orthorhombic GeS(100) on tetragonal BiOF(001)
functional: r2SCAN+rVV10
work of separation: 0.366 J/m2
shortest nearest-neighbor distance across the interface: 2.68 Å
interface dipole barrier: 0.112 eV